Simulation summary

Within PBEsol, O7 P2 Si1 (No. 14) is found to have a shortest distance from Si to another atom of 1.751 Å.
O2 Si1 (No. 12) was studied in PBEsol, where its shortest distance from Si to another atom equals 1.594 Å.
Within PBE, SiC (Cm) is found to have a shortest distance from Si to another atom of 1.858 Å.